Computed values

With rev-vdW-DF2, we obtain for the reaction Ti(NH2)Cl2* → TiCl2* + NH2* on N/Ti-terminated TiN(100) a titanium-nitrogen distance in the activated complex (bond being broken) of 3.01 Å, an absolute value of the transition-state imaginary frequency, frozen slab of 131 cm^-1, a transition-state net Bader charge of the adsorbate of -0.61 e and a zero-point energy correction to the forward activation energy of -0.01 eV.
Calculations on the reaction Si-CH3 + NH3 → Si-NH2 + CH4 of one molecule with one Si-CH3 bond in amorphous SiC:H with a hydrogen content of 42 at.% (simulation cell Si40C44H60) (at one 1.89 Å bond picked as typical, with the attacked Si bonded to 4 C, and the leaving C to 3 H and 1 Si at angles of 104°, 109° and 122° to the bond) with PBE0-D3(BJ) on r2SCAN+rVV10 geometries (remark: the glass is a bond-switching model) yield a theoretical HOMO–LUMO gap at Γ of the initial molecule-free cell of 4.32 eV, a theoretical Γ–Γ gap of the periodic cell at the reactant-complex geometry of 4.33 eV, a theoretical supercell bandgap at the Γ point in the transition state of 4.30 eV and a theoretical Γ-point band gap of the product supercell of 4.32 eV.
With r2SCAN+rVV10, we obtain for the layered hexagonal polymorph of Al0.67Sc0.33N (kept unbuckled) containing 4.17% magnesium in its cation sublattice and 4.17% oxygen in its anion sublattice (stress-free, one quasi-random Al30Sc16Mg2N46O2 cell) an effective coordination number of aluminum of 4.5, an average first-shell bond length of Al of 1.972 Å, an effective coordination number of scandium of 4.8, an average first-shell bond length of Sc of 2.107 Å, an effective coordination number of magnesium of 4.8 and an average first-shell bond length of Mg of 2.098 Å.
Calculations on the elementary step SiF(CH3)3* + * → SiF(CH3)2* + CH3* on Ir(111) with harmonic transition-state theory on RPBE//rev-vdW-DF2 yield a log10 of the reverse rate constant in s⁻¹ at 300 °C, per site at unit coverages of -4.1 and a log10 of the fraction of gas-phase collisions with the surface that lead to reaction at 300 °C of -19.6.
Calculations on AlMe2Cl adsorbed on diamond(111), with one H on each top C atom (coverage 1.14 per nm², intact) with RPA@PBEsol//r2SCAN+rVV10 (remark: not checked against measurements; counts from the monomer, though the vapour can be largely dimers) yield an adsorption energy (negative if bound) of -0.27 eV.
Calculations on fluorinated MgO(111), with 13.1 bridging F per nm², after replacing 6.6 O per nm² by 2 F each (0.92 nm² cell) with r2SCAN+rVV10 (remark: a rebuilt layer, which a real surface needn't reach; from a provisional projection) yield a mean ICOHP of the intact back bonds to F before the modification (lifted surface Mg bonded to 2 F of the added atoms) of -1.32 eV and a mean ICOHP of the intact back bonds to F after the modification (lifted surface Mg bonded to 2 F of the added atoms) of -1.15 eV.
With DFT-HSE06, we obtain for N on As's site next to a vacancy of As in zinc-blende GaAs (F-43m) (in its lowest form at each charge) an ε(−/+) − Ev of 0.78 eV, a pressure coefficient of the (+1/-1) charge transition level with respect to the valence band edge of -53 meV/GPa and a pressure coefficient of the energy separation from the (+1/-1) level up to the CBM of 171 meV/GPa.
Calculations on a Zn atom (bonded to 4 O; 3.73 Å from the defect) at interstitial H (charge -1; as a hydroxyl; nearest metals Ga at 2.4 Å, Zn at 2.8 Å, In at 2.9 Å, Ga at 3.0 Å and Ga at 3.2 Å) in amorphous InGaZnO4 of low density (5.24 g/cm³) with LAK on r2SCAN geometries (remark: such values missed their lab check; a learned potential made the glass; it may ionize in a larger cell; metals trap two of the electrons, and in HSE06 such forms are almost never as stable as charge +1; includes a lasting rearrangement of the glass) yield a zinc-67 quadrupolar coupling C_Q of 21.6 MHz.
With r2SCAN+rVV10, we obtain for an unsupported 5-cation-layer (111) slab cleaved from ferroelectric o-HfO2 (Pca21) (polar axis c, with 1 × (NH2⁻ added on the positive face and H⁺ added on the negative face) per 45 Å² cell) (remark: not checked against measurements; sensitive to the arrangement of H; the k-mesh can miss a band edge) an ionisation potential at the positive polar surface of 6.10 eV, an ionization potential of the negatively polarized surface of 5.95 eV, a χ (P⁺ surface) of 1.74 eV, an electron affinity of the negative polar surface of 1.59 eV and a theoretical band-gap energy (counting any surface states) of 4.36 eV.
With transition-state theory on optB88-vdW//r2SCAN+rVV10, we obtain for the reaction Hf(NMe2)4 → Hf(NMe2)3* + NMe2* (Hf(NMe2)4 = tetrakis(dimethylamido)hafnium) at a full inhibitor layer of ethanethiol (bound by EtSH → C2H5S* + ½ H2; 6.1 per nm²) on clean W(110) (1.48 nm² cell, gas at 10 Pa) (remark: not checked against measurements; from a constrained structure, not a true saddle; the final products' energy is unknown; the inhibitors move aside, over an unknown barrier; with estimated vibrations) a log10 of the net rate per site in s⁻¹ at 150 °C, ignoring competing reactions of -47.3, a log10 of the net rate per site in s⁻¹ at 250 °C, ignoring competing reactions of -39.6 and a log10 of the net rate per site in s⁻¹ at 350 °C, ignoring competing reactions of -34.4.
With RPBE on rescaled r2SCAN geometries, we obtain for a freestanding 1.24-nm-thick (111)-oriented thin film of Cu (Fm-3m) (6 atomic layers, with 9 F atoms/nm² adsorbed in an ordered layer on the top face) (remark: not checked against measurements) a surface binding energy per adsorbed F atom with respect to ½ F2 (negative if favourable, not ZPE-corrected) of -2.44 eV.
Calculations on an O atom (bonded to 2 In and 2 Zn; 2.98 Å from the defect) at interstitial H (charge +1; as a hydroxyl; nearest metals Zn at 2.3 Å, In at 2.4 Å, Ga at 2.5 Å, Zn at 2.7 Å and In at 3.0 Å) in amorphous In-Ga-Zn oxide (In:Ga:Zn = 4:2:3) with DFT-r2SCAN (remark: such values missed their lab check; a learned potential made the glass; includes a lasting rearrangement of the glass) yield a C_Q (e²qQ/h) of ¹⁷O of -2.28 MHz and a η (EFG) of 0.33.
With ωB97M-V with measured sublimation enthalpies, we obtain for the reaction Ru(PF3)5(g) + 15 HCHO(g) → Ru(s) + 15 CO(g) + 5 PH3(g) + 15 HF(g) (remark: this method missed its lab check) an enthalpy change of the reaction at 298 K of 9.96 eV.
With CCSD(T)//ωB97X-D3(BJ), we obtain for the gas-phase ion-pair formation e⁻ + SiMe(NEt2) → SiMe⁻ + NEt2⁺ (rearranged) + e⁻ (remark: not checked against measurements) an Eth (thermochemical, 0 K) of 8.32 eV.
Calculations on Si(110) surface (Fd-3m) (19.2 Å slab, with a stepped cut in a cell of 7.69 × 10.88 Å, on one of the slab's two faces, for the Si atom 0.43 Å below the outermost atom) with DFT-r2SCAN yield a q_Bader of -0.25 e and a minimum Si-Si distance of 2.293 Å.
Calculations on gaseous InCl2(NMe3)⁻ (singlet, anion of: dichloro(trimethylamine)indium) with ωB97X-D3(BJ) yield a zero point energy (ZPE) of 3.377 eV.
Calculations on the reaction O-H* + O-Hf(NMe2)3* → (O)2Hf(NMe2)2* + HNMe2 (later ligand exchange; following O-H* + Hf(NMe2)4 → O-Hf(NMe2)3* + HNMe2; the grafted Hf is bonded to two O of the surface) on monoclinic ZrO2(-111) with a bridging hydroxyl coverage of 4.5 OH/nm² (1.33 nm² cell) with transition-state theory on ωB97M-V//r2SCAN+rVV10 (remark: r2SCAN+rVV10 missed its lab check on barriers; may be largely strain) yield a log₁₀ of the first-order rate constant for barrier crossing at 100 °C, in s⁻¹ of -4.5, a log₁₀ of the first-order rate constant for barrier crossing at 200 °C, in s⁻¹ of -0.8, a log₁₀ of the first-order rate constant for barrier crossing at 300 °C, in s⁻¹ of 1.6 and a log₁₀ of the first-order rate constant for barrier crossing at 400 °C, in s⁻¹ of 3.3.
Calculations on threefold-coordinated Si atom bonded to two N and one O, close to the Si4O5N2/Si(001) interface (1.9 Å into the amorphous Si4O5N2 from interface 1, total charge 0, reaction: Si• + H2O → Si-OH + H) with RPBE (remark: one path at one site in one model; an end point may not be fully relaxed; more than one step, with one saddle converged; not checked against measurements) yield an activation energy for the reverse reaction, Ea,r of 0.50 eV.
With r2SCAN+rVV10, we obtain for Cu(acac)2 on α-Al2O3(0001) bearing 15.3 nm⁻² bridging OH (coverage 0.73 per nm², intact) a net atoms-in-molecules (Bader) charge on the adsorbate of 0.00 e, an adsorption-induced change in vacuum level, ΔE_vac of -0.08 eV and an adsorbate spin magnetic moment from Hirshfeld partitioning (absolute value) of 0.99 Bohr magnetons.
With DFT-r2SCAN, we obtain for the Al adatom on Al/Cu-terminated D513 Cu2Al3(10-10) (ideal cut, lowest-energy termination) (remark: not checked against measurements; this ideal face wouldn't be stable in equilibrium) an attempt frequency ν0 (Vineyard) across [010] of 4.8 THz and an absolute value of the imaginary vibrational frequency at the transition state, across [010] of 2.3 THz.
With ωB97M-V/SMD//B3LYP-D4, we obtain for the first intermediate in the aqueous cleavage of the Al-O bond of Al(OH)2(H2O)-OAl(OH)2(H2O) (a cluster model of Al2O3) by H2O2 (keeping its O-O bond) (3 further explicit waters, etchant at 1 mol/L, a path on which the metal first binds the new group; at this point: with the bond whole and a new group other than water on the metal) a WBI of the Al–O bond to the leaving group of 0.44, an IAO charge on the central Al atom of 1.50 e and a leaving-oxygen IAO charge of -0.92 e.
With rev-vdW-DF2, we obtain for the reaction 3 Ir(Me-amd)(CO)2(g) + 10 SiH2I2(g) → Ir3Si5(s) + 5 SiI4(g) + 3 CH3CHNCH3(g) + 3 CH2NH(g) + 6 CO(g) + 17/2 H2(g) (Me-amd: N,N'-dimethylacetamidinate) (remark: this method missed its lab check, putting depositions too far uphill) a reaction energy (electronic) of 1.05 eV, a ΔG_rxn (200 °C, each gas at 1 bar) of -6.39 eV, a ΔG_rxn (300 °C, each gas at 1 bar) of -7.78 eV and a ΔG_rxn (400 °C, each gas at 1 bar) of -9.18 eV.
With r2SCAN + harmonic transition-state theory, we obtain for an oxygen vacancy (V_O) in the vicinity of the β-Ga2O3(-201)/amorphous Al2O3 interface (1.4 Å into the amorphous Al2O3 from interface 1, total charge +1, reaction: H in the O vacancy → the vacancy + H on a nearby anion) (remark: one path at one site in one model; the products have a lower arrangement; only H's modes are counted; no tunnelling; not checked against measurements) a hydrogen/deuterium rate ratio of the back reaction at 125 °C of 5.0 and a hydrogen/deuterium rate ratio of the back reaction at 400 °C of 2.7.
Calculations on SiH* dissociation into H* and Si* on F-covered Mo(110) (10.7 F atoms nm⁻²) (1.12 nm² cell) with harmonic transition-state theory on RPBE//rev-vdW-DF2 (remark: the layer rearranges into a higher form than its reference, and a lower one may exist; the layer has a lower arrangement that the search missed; the saddle is mainly another motion than the bond's breaking) yield a log10 of the forward rate coefficient in s⁻¹ at 200 °C of 9.5, a log10 of the forward rate coefficient in s⁻¹ at 300 °C of 10.2, a log10 of the forward rate coefficient in s⁻¹ at 400 °C of 10.6 and a log10 of the reverse rate constant in s⁻¹ at 300 °C, per site at unit coverages of 9.4.